Simulation summary

According to r2SCAN+rVV10 on rev-vdW-DF2 geometries, an ordered monolayer of the thiol C11H22S (R-SH → RS* + ½ H2, R = undec-10-enyl) on clean Cu(111) single-crystal surface (grafting density 4.55 molecules/nm², 1 per simulation cell) (remark: this kind of calculation missed its lab check; without the metal adatoms that real thiolates bind; such changes were mostly too negative) has a work function shift relative to the uncoated surface of -0.78 eV.
At the HSE06 on r2SCAN geometries level, an O atom (bonded to 1 Ga and 2 Zn; 3.00 Å from the defect) at an O vacancy holding one H (charge +1; as H on metal; the missing O was bonded to 1 In, 1 Ga and 2 Zn; nearest metals Zn at 2.1 Å, Ga at 2.1 Å, In at 2.1 Å, Zn at 2.3 Å and Zn at 3.3 Å) in amorphous InGaZnO$_{4}$ (remark: such values missed their lab check; a learned potential made the glass; the sign means little, as η is near 1) shows a C_Q(¹⁷O) of -3.64 MHz.
According to DD-PBE0 on HSE06 geometries, the Sn–vacancy complex (Sn$_\text{Si}$–v$_\text{O}$) in alpha-quartz SiO$_{2}$ (charge +1, spin 1/2, about C1 symmetry, nucleus: O with 1 Si at 1.60 Å and 1 Sn at 1.94 Å, 1.94 Å from the atom with the most spin) (remark: this charge is never the stable one) has an isotropic ¹⁷O hyperfine constant A$_{iso}$ of -76.3 MHz, an electron–nuclear dipolar coupling constant T for ¹⁷O (A∥ = A$_{iso}$ + 2T) of -11.8 MHz, a ¹⁷O nuclear quadrupole coupling e²Qq/h of -6.03 MHz and a Voronoi spin population of the atom of 0.072 electrons.
According to hybrid DFT (HSE06), an O vacancy holding one H (charge 0; as H on metal; the missing O was bonded to 3 In; nearest metals In at 2.0 Å, In at 2.0 Å, In at 2.7 Å, In at 3.4 Å and In at 3.5 Å) in amorphous In-Zn oxide (In:Zn = 2:1) (remark: not checked against measurements; a learned potential made the glass; it may ionize in a larger cell) has an energy measured from the midpoint of the two neighbouring charge states' energies (never thermodynamically stable if positive) of 1.82 eV.
According to TASK on r2SCAN geometries, P-doped 3C-SiC (F-43m, 4.5×10²⁰ cm⁻³, 0.926% of C sites substituted) (neutral dopants in a periodic supercell, undoped r2SCAN lattice parameters, without SOC) (remark: not checked against measurements) has an E$_{F}$ relative to the CB edge (undoped host, rigid bands, equal number of added electrons) of 0.324 eV and a rigid-band density of states at the Fermi level of the undoped host at the same electron concentration of 2.2e+21 per eV per cm³.
According to hybrid DFT (HSE06), substitutional Au on the Si site in GeSi$_{3}$ [No. 115] (ordered alloy, Wyckoff position 2g with 2 Si and 2 Ge neighbors at an average distance of 2.38 Å) (remark: this method missed its lab check) has a maximum stable charge state of 1 e and a lowest stable charge state of -1 e.
At the transition-state theory on r2SCAN+rVV10 level, the reaction MoO2Cl2 → MoO2Cl* + Cl* at a full inhibitor layer of butylphosphonic acid (bound by BuPO3H2 → PC4H10O3* + ½ H2; 5.6 per nm²), less one molecule per cell, on bare TiN(100) (1.78 nm² cell, gas at 10 Pa) (remark: not checked against measurements; the adsorbed precursor is ionized, so this holds only at about one per cell; with estimated vibrations) shows a log10 of the prefactor of the reaction from the adsorbed state in s⁻¹ at 400 °C of 10.5 and a log10(k/s⁻¹) from the adsorbed state at 400 °C of 4.2.
At the ωB97X-D3(BJ) level, the gas-phase protolysis MoO2Br2 + (CH3)3CNH2 → MoO2((CH3)3CNH)Br + HBr shows a new Mo–N bond length in the first product of 1.90 Å, a MBO(Mo–N) for the new bond in the first product of 1.09, a charge on Mo in the first product from Hirshfeld population analysis of 0.85 e, a distance between the newly bonded H and Br atoms in the second product of 1.42 Å and a second-product Mayer bond order for the newly created H–Br bond of 0.99.
According to CCSD(T)//ωB97X-D3(BJ), dissociative electron capture by gaseous CHF$_{2}$Br to give CF$_{2}$Br⁻ and atomic hydrogen (remark: not checked against measurements) has a 0 K thermochemical threshold energy of 1.99 eV.
According to scalar-relativistic LDA, the bromine–rubidium neutral-atom pair in isolation (lowest-energy electronic solution found, vs. two non-interacting atoms) (remark: not checked against measurements) has a pair potential V(r) at r = 0.3 Å of 8265.1 eV, a pair potential V(r) at r = 0.35 Å of 5589.2 eV, a pair potential V(r) at r = 0.4 Å of 3873.1 eV, a pair potential V(r) at r = 0.45 Å of 2773.5 eV, a pair potential V(r) at r = 0.5 Å of 2060.7 eV and a pair potential V(r) at r = 0.6 Å of 1131.0 eV.
At the RPBE level, P at the Mo(110)/TiN(111) coincidence interface with N-terminated TiN (one solute atom per 0.98 nm², with TiN strained 0.2% and -2.7% to fit a 14:13 surface-cell match at 0.8° rotation) (remark: the same calculation in r2SCAN missed its lab check; an idealized interface, with no sites tried inside the TiN; the fracture surfaces are metastable) shows a solute-induced change in the work of separation per solute atom in the Rice-Wang model, solute on the TiN side after fracture (negative = embrittling) of -1.59 eV.
At the DD-PBE0 level, substitutional F at the O site in a-InGaZnO with In:Ga:Zn = 2:3:1 (O site, original bond lengths Ga–O 1.91 Å, Zn–O 1.95 and 1.98 Å, In–O 2.20 Å) (remark: a learned potential made the glass; not checked against measurements; one site in one model; a lower form of another sort isn't counted) shows a reaction energy ΔE for V_O (charge 0) + ½F$_{2}$ → filled site (charge +1) with E$_{F}$ at the conduction band minimum (negative if favourable) of -2.93 eV and a reaction energy ΔE for V_O (charge +2) + ½F$_{2}$ → filled site (charge +1) with E$_{F}$ at the conduction band minimum (negative if favourable) of -4.83 eV.